{"compound": "C₈H₂₀Br₂CoN₄O₄", "space_group": "P2₁/c, No. 14", "method": "r2SCAN+rVV10", "magnetic moment [μB/atom]": 0.00}